formula, system, functional, remark, result
"bare NiSi(010), in the setting Pnma, whose b is the shortest axis", "Si atom (bonded to 2 C and 2 Cl) of intact adsorbed SiMe2Cl2, coverage 0.89 per nm²", RPBE ΔSCF on r²SCAN+rVV10 geometries, "its lab check passed, but had no case like this; the thin slab distorts; the surface is metastable, as it has a lower form; at best metastable, as a reacted form is lower", "core-level Si 2p3/2 binding energy (from the Fermi level, calibrated to one measured line) 102.45 eV; core-level Si 2p3/2 binding-energy shift (relative to the substrate's own line) 2.78 eV"
adsorbate-free Cu(100), "Si atom (bonded to 3 C and Cl) of intact adsorbed SiMe3Cl, coverage 0.99 per nm²", r²SCAN ΔSCF on r²SCAN+rVV10 geometries, "its lab check passed, but had no case like this; the hole is probably overscreened in this small cell", "core-level Si 2p3/2 binding energy (from the Fermi level, calibrated to one measured line) 101.63 eV"
hydroxyl-terminated wurtzite ZnO(0001) with bridging OH at a surface density of 5.6 nm⁻², "Si atom (bonded to 2 N and 2 C, and to O of the surface) of intact adsorbed SiMe2(NMe2)2, coverage 0.92 per nm²", HSE06 ΔSCF on r²SCAN+rVV10 geometries, "its lab check passed, but had no case like this; the slab has an unscreened polarization field; the slab's own field lowers the top's lines by roughly 0.2 eV against the substrate's; a bond of the surface opens", "core-level Si 2p3/2 binding energy (from the vacuum level of the adsorbate-free surface, calibrated to one measured line) 104.60 eV"
bare β-Si3N4 (0001) surface, "Si atom (bonded to H and 3 C) of intact adsorbed SiHMe3, coverage 0.67 per nm²", HSE06 ΔSCF on r²SCAN+rVV10 geometries, "its lab check passed, but had no case like this; the surface is metastable, as it has a lower form; at best metastable, as a reacted form is lower", "core-level Si 2p3/2 binding energy (from the vacuum level of the adsorbate-free surface, calibrated to one measured line) 106.95 eV; core-level Si 2p3/2 binding-energy shift (relative to the substrate's own line) 0.14 eV"
"Si(100)-(2×1), with one Cl on each dimer atom", "surface Si atom (bonded to Cl and 2 Si, and to C of the adsorbate; 1.8 Å below the adsorbate-free surface's top heavy atom) beside reacted HCHO (inserted into a surface Si-Si bond), coverage 0.85 per nm²", PBEsol ΔSCF on r²SCAN+rVV10 geometries, other products may be lower, "core-level Si 2p3/2 binding energy (from the vacuum level of the adsorbate-free surface, calibrated to one measured line) 105.79 eV; core-level Si 2p3/2 binding-energy shift (relative to the substrate's own line) 0.78 eV"
(-111)-oriented monoclinic HfO2 after surface hydroxylation (2.3 × 10¹⁴ terminal and 2.3 × 10¹⁴ bridging OH groups/cm²), "Si atom (in C4H12NSi; bonded to 2 H and N, and to O of the surface) of the adsorbed product of the step O-H* + SiH2(NEt2)2 → O-SiH2(NEt2)* + HNEt2, coverage 0.76 per nm²", r²SCAN ΔSCF on r²SCAN+rVV10 geometries, "its lab check passed, but had no case like this; the product may have lower forms", "core-level Si 2p3/2 binding energy (from the vacuum level of the adsorbate-free surface, calibrated to one measured line) 106.17 eV"
bare AlN(10-10), "Si atom (in C2H8NSi; bonded to 2 H and N, and to N of the surface) of reacted SiH3(NMe2) (split into C2H8NSi (on Al and N) and H (on Al)), coverage 1.08 per nm²", HSE06 ΔSCF on r²SCAN+rVV10 geometries, "its lab check passed, but had no case like this; other products may be lower", "core-level Si 2p3/2 binding energy (from the vacuum level of the adsorbate-free surface, calibrated to one measured line) 106.40 eV"
"a-Si2N2O terminated by NH2 (1.7 nm⁻²), OH (3.4 nm⁻²) and NH (3.4 nm⁻²)", "surface Si atom (bonded to O and 2 N, and to O of the adsorbate; 1.5 Å below the adsorbate-free surface's top heavy atom) beside reacted O2 (split into O (on N) and O (on Si)), coverage 0.85 per nm²", HSE06 ΔSCF on r²SCAN+rVV10 geometries, "its lab check passed, but had no case like this; one small patch, and a learned potential made the glass; the surface is metastable, as it has a lower form; other products may be lower", "core-level Si 2p3/2 binding energy (from the vacuum level of the adsorbate-free surface, calibrated to one measured line) 106.46 eV; core-level Si 2p3/2 binding-energy shift (relative to the substrate's own line) -0.25 eV"
clean C54-TiSi2(001), "surface Si atom (bonded to 2 Si and 4 Ti, and to Si of the adsorbate; 0.1 Å above the adsorbate-free surface's top heavy atom; one of 2 alike) beside intact adsorbed SiH2, coverage 0.64 per nm²", RPBE ΔSCF on r²SCAN+rVV10 geometries, "its lab check passed, but had no case like this; the thin slab distorts; the surface is metastable, as it has a lower form", "core-level Si 2p3/2 binding energy (from the Fermi level, calibrated to one measured line) 99.27 eV; core-level Si 2p3/2 binding-energy shift (relative to the substrate's own line) 0.19 eV"
adsorbate-free 4H-SiC(11-20) surface, "surface Si atom (bonded to 3 C, and to C of the adsorbate; 0.1 Å below the adsorbate-free surface's top heavy atom; Si-C 1.80 to 1.94 Å, Si-adsorbate C 1.88 Å) beside intact adsorbed aniline, coverage 0.93 per nm²", r²SCAN ΔSCF on r²SCAN+rVV10 geometries, -, "core-level Si 2p3/2 binding energy (from the vacuum level of the adsorbate-free surface, calibrated to one measured line) 104.74 eV; core-level Si 2p3/2 binding-energy shift (relative to the substrate's own line) -0.79 eV; initial-state part of the Si 2p3/2 shift (relative to the substrate's own line) -0.98 eV; final-state (screening) part of the Si 2p3/2 shift (relative to the substrate's own line) 0.19 eV"